Calculated properties

[LAK on r2SCAN geometries] a-InGaZnO4 (low density, 4.75 g/cc), O atom (bonded to 2 Ga and 1 Zn; 3.07 Å from the defect) at interstitial H (charge +1; as a hydroxyl; nearest metals Ga at 2.4 Å, In at 2.6 Å, Zn at 2.8 Å, Ga at 3.2 Å and Zn at 3.3 Å) (remark: such values missed their lab check; a learned potential made the glass): ¹⁷O quadrupolar coupling constant C_Q = 3.52 MHz
[RPBE-D3//r2SCAN+rVV10] Hf(OMe)4 adsorbed on amorphous SiO2 with 2.1 OSiMe3 and 2.1 OH per nm², molecular adsorption, coverage 0.69 nm⁻² (remark: not checked against measurements; one small patch, and a learned potential made the glass; counts from the monomer, though the vapour can be largely dimers; the surface is metastable, as it has a lower form; at best metastable, as a reacted form is lower in r2SCAN+rVV10): adsorption energy (negative if bound) = -1.01 eV